## triclinic platinum vanadium sulfide Pt$_2$VS$_6$ (P-1, #2)
r2SCAN+rVV10 results
stiffness coefficient c$_{45}$: -10.5 GPa
stiffness coefficient c$_{46}$: -3.1 GPa
stiffness coefficient c$_{56}$: 3.8 GPa

## monoclinic lithium barium tungsten nitride LiBa$_4$W$_2$N$_7$ (P2/c, #13)
r²SCAN results
stiffness coefficient c$_{46}$: 1.5 GPa

## SrGe2O5 (P-1)
r²SCAN results
stiffness coefficient c$_{11}$: 207 GPa
stiffness coefficient c$_{12}$: 92.0 GPa
stiffness coefficient c$_{13}$: 88.1 GPa
stiffness coefficient c$_{22}$: 224 GPa
stiffness coefficient c$_{23}$: 85.5 GPa
stiffness coefficient c$_{33}$: 271 GPa

## rhombohedral francium tin chloride Fr$_6$SnCl$_8$ (R-3, #148)
r2SCAN+rVV10 results
stiffness coefficient c$_{11}$: 29.7 GPa
stiffness coefficient c$_{12}$: 9.7 GPa
stiffness coefficient c$_{13}$: 10.6 GPa
stiffness coefficient c$_{33}$: 31.7 GPa
stiffness coefficient c$_{44}$: 1.6 GPa
stiffness coefficient c$_{14}$: -0.6 GPa

## monoclinic Cr1 O2 Si1 (P2/c, #13)
r2SCAN+U results
stiffness coefficient c$_{44}$: 60.9 GPa
stiffness coefficient c$_{55}$: 107 GPa
stiffness coefficient c$_{66}$: 113 GPa
stiffness coefficient c$_{15}$: 19.0 GPa
stiffness coefficient c$_{25}$: -17.9 GPa
stiffness coefficient c$_{35}$: 31.3 GPa

## monoclinic C$_3$H$_3$NOS$_2$ (P2$_1$/c, #14)
r2SCAN+rVV10 results
stiffness coefficient c$_{46}$: 4.4 GPa

## orthorhombic As1 Se1 Tm1 (Pnma, #62)
r²SCAN results
stiffness coefficient c$_{11}$: 150 GPa
stiffness coefficient c$_{12}$: 42.2 GPa
stiffness coefficient c$_{13}$: 42.7 GPa
stiffness coefficient c$_{22}$: 167 GPa
stiffness coefficient c$_{23}$: 57.3 GPa
stiffness coefficient c$_{33}$: 157 GPa

## MgTaRh2 (P4/mmm)
r²SCAN results
remark: elastically unstable
stiffness coefficient c$_{11}$: 157 GPa
stiffness coefficient c$_{12}$: 188 GPa
stiffness coefficient c$_{13}$: 116 GPa
stiffness coefficient c$_{33}$: 194 GPa
stiffness coefficient c$_{44}$: 63.9 GPa
stiffness coefficient c$_{66}$: 94.3 GPa

## trigonal cesium thorium chloride Cs$_2$ThCl$_6$ (P-3m1, #164)
r2SCAN+rVV10 results
stiffness coefficient c$_{11}$: 31.4 GPa
stiffness coefficient c$_{12}$: 12.1 GPa
stiffness coefficient c$_{13}$: 10.8 GPa
stiffness coefficient c$_{33}$: 28.2 GPa
stiffness coefficient c$_{44}$: 8.5 GPa
stiffness coefficient c$_{14}$: 0.0 GPa

## C4H4O4 (Pc)
r2SCAN+rVV10 results
stiffness coefficient c$_{11}$: 21.0 GPa
stiffness coefficient c$_{12}$: 5.7 GPa
stiffness coefficient c$_{13}$: 13.5 GPa
stiffness coefficient c$_{22}$: 85.8 GPa
stiffness coefficient c$_{23}$: 13.3 GPa
stiffness coefficient c$_{33}$: 28.2 GPa

## Ca2PO3N (Pnma)
r²SCAN results
stiffness coefficient c$_{44}$: 27.0 GPa
stiffness coefficient c$_{55}$: 53.8 GPa
stiffness coefficient c$_{66}$: 64.8 GPa

## tetragonal intermetallic YSc$_4$Ir$_5$ (P4/mmm, #123)
r²SCAN results
stiffness coefficient c$_{11}$: 260 GPa
stiffness coefficient c$_{12}$: 99.9 GPa
stiffness coefficient c$_{13}$: 147 GPa
stiffness coefficient c$_{33}$: 234 GPa
stiffness coefficient c$_{44}$: 79.2 GPa
stiffness coefficient c$_{66}$: 77.2 GPa

## triclinic Ba1 P10 Si7 (P1, #1)
r²SCAN results
stiffness coefficient c$_{24}$: -4.3 GPa
stiffness coefficient c$_{25}$: 6.6 GPa
stiffness coefficient c$_{26}$: 12.1 GPa
stiffness coefficient c$_{34}$: 3.6 GPa
stiffness coefficient c$_{35}$: 11.4 GPa
stiffness coefficient c$_{36}$: -7.4 GPa

## monoclinic terbium niobium oxide TbNbO$_4$ (C2/c, #15)
r²SCAN results
stiffness coefficient c$_{11}$: 234 GPa
stiffness coefficient c$_{12}$: 76.1 GPa
stiffness coefficient c$_{13}$: 154 GPa
stiffness coefficient c$_{22}$: 234 GPa
stiffness coefficient c$_{23}$: 95.8 GPa
stiffness coefficient c$_{33}$: 283 GPa

## orthorhombic As1 Cs2 H1 (Cmcm, #63)
r2SCAN+rVV10 results
stiffness coefficient c$_{44}$: 2.4 GPa
stiffness coefficient c$_{55}$: 5.2 GPa
stiffness coefficient c$_{66}$: 2.4 GPa

## monoclinic ordered CuGaTe$_{1.5}$Se$_{0.5}$ (C2, #5)
r2SCAN+rVV10 results
stiffness coefficient c$_{46}$: -0.3 GPa

## Cu4ZnAl (C2/m)
r²SCAN results
stiffness coefficient c$_{11}$: 208 GPa
stiffness coefficient c$_{12}$: 144 GPa
stiffness coefficient c$_{13}$: 88.8 GPa
stiffness coefficient c$_{22}$: 149 GPa
stiffness coefficient c$_{23}$: 142 GPa
stiffness coefficient c$_{33}$: 196 GPa

## monoclinic lanthanum sulfide La$_6$S$_5$ (C2/m, #12)
r2SCAN+rVV10 results
stiffness coefficient c$_{44}$: 52.2 GPa
stiffness coefficient c$_{55}$: 54.5 GPa
stiffness coefficient c$_{66}$: 37.8 GPa
stiffness coefficient c$_{15}$: -21.0 GPa
stiffness coefficient c$_{25}$: 21.2 GPa
stiffness coefficient c$_{35}$: -0.2 GPa

## orthorhombic intermetallic Sc$_6$Ni$_5$Ga (Cmmm, #65)
r²SCAN results
stiffness coefficient c$_{44}$: 50.2 GPa
stiffness coefficient c$_{55}$: 49.5 GPa
stiffness coefficient c$_{66}$: 37.8 GPa

## monoclinic C$_6$H$_6$N$_2$O$_4$ (Pc, #7)
r2SCAN+rVV10 results
stiffness coefficient c$_{44}$: 10.9 GPa
stiffness coefficient c$_{55}$: 9.4 GPa
stiffness coefficient c$_{66}$: 11.4 GPa
stiffness coefficient c$_{15}$: -2.0 GPa
stiffness coefficient c$_{25}$: 1.9 GPa
stiffness coefficient c$_{35}$: 0.8 GPa

## NaBa$_3$Si$_{23}$ silicon clathrate
r²SCAN results
stiffness coefficient c$_{11}$: 158 GPa
stiffness coefficient c$_{12}$: 47.2 GPa
stiffness coefficient c$_{44}$: 50.0 GPa

## triclinic BiNbO$_4$
r²SCAN results
stiffness coefficient c$_{44}$: 37.0 GPa
stiffness coefficient c$_{55}$: 64.9 GPa
stiffness coefficient c$_{66}$: 55.0 GPa
stiffness coefficient c$_{14}$: -9.0 GPa
stiffness coefficient c$_{15}$: -12.5 GPa
stiffness coefficient c$_{16}$: 17.4 GPa

## monoclinic copper indium hafnium sulfide CuInHfS$_3$ (P2$_1$/m, #11)
r²SCAN results
stiffness coefficient c$_{46}$: 7.4 GPa

## monoclinic ordered PbZr$_{0.5}$Ti$_{0.5}$O$_3$ (Cm, #8)
r²SCAN results
stiffness coefficient c$_{44}$: 72.1 GPa
stiffness coefficient c$_{55}$: 62.2 GPa
stiffness coefficient c$_{66}$: 10.5 GPa
stiffness coefficient c$_{15}$: -6.6 GPa
stiffness coefficient c$_{25}$: 8.9 GPa
stiffness coefficient c$_{35}$: 24.8 GPa

## Ca2Rh3In (R-3m)
r²SCAN results
stiffness coefficient c$_{11}$: 171 GPa
stiffness coefficient c$_{12}$: 75.0 GPa
stiffness coefficient c$_{13}$: 77.1 GPa
stiffness coefficient c$_{33}$: 195 GPa
stiffness coefficient c$_{44}$: 39.2 GPa
stiffness coefficient c$_{14}$: 13.0 GPa

## monoclinic B3 Li3 Nd2 O9 (P2$_1$/c, #14)
r²SCAN results
stiffness coefficient c$_{44}$: 44.8 GPa
stiffness coefficient c$_{55}$: 39.5 GPa
stiffness coefficient c$_{66}$: 54.0 GPa
stiffness coefficient c$_{15}$: -1.1 GPa
stiffness coefficient c$_{25}$: -3.0 GPa
stiffness coefficient c$_{35}$: -0.5 GPa

## Zr2Pd2P3 (C2/m)
r²SCAN results
stiffness coefficient c$_{44}$: 89.7 GPa
stiffness coefficient c$_{55}$: 82.5 GPa
stiffness coefficient c$_{66}$: 59.0 GPa
stiffness coefficient c$_{15}$: -18.2 GPa
stiffness coefficient c$_{25}$: 1.9 GPa
stiffness coefficient c$_{35}$: -28.5 GPa

## orthorhombic potassium hafnium oxide K$_2$Hf$_2$O$_5$ (Pnna, #52)
r²SCAN results
stiffness coefficient c$_{44}$: 62.2 GPa
stiffness coefficient c$_{55}$: 39.1 GPa
stiffness coefficient c$_{66}$: 42.7 GPa

## La7Ir3 (P63mc)
r²SCAN results
stiffness coefficient c$_{11}$: 78.9 GPa
stiffness coefficient c$_{12}$: 42.6 GPa
stiffness coefficient c$_{13}$: 36.3 GPa
stiffness coefficient c$_{33}$: 68.7 GPa
stiffness coefficient c$_{44}$: 13.2 GPa

## Sr3Pd4Bi2Sb2 (P-3m1)
r2SCAN+rVV10 results
stiffness coefficient c$_{11}$: 119 GPa
stiffness coefficient c$_{12}$: 62.0 GPa
stiffness coefficient c$_{13}$: 42.3 GPa
stiffness coefficient c$_{33}$: 69.6 GPa
stiffness coefficient c$_{44}$: 21.8 GPa
stiffness coefficient c$_{14}$: -1.0 GPa

## Pd5Ga2 (Pnma)
r²SCAN results
stiffness coefficient c$_{44}$: 64.4 GPa
stiffness coefficient c$_{55}$: 45.7 GPa
stiffness coefficient c$_{66}$: 68.7 GPa

## tetragonal calcium lanthanum copper oxide CaLa$_2$Cu$_2$O$_6$ (I4/mmm, #139)
r²SCAN results
stiffness coefficient c$_{11}$: 298 GPa
stiffness coefficient c$_{12}$: 96.8 GPa
stiffness coefficient c$_{13}$: 78.7 GPa
stiffness coefficient c$_{33}$: 239 GPa
stiffness coefficient c$_{44}$: 54.0 GPa
stiffness coefficient c$_{66}$: 86.4 GPa